First-principles data

V2RhPt3 (110) (space group Pmm2, no. 25), slab thickness = 8.7 Å / HISS / calculated electronic band gap: 0.00 eV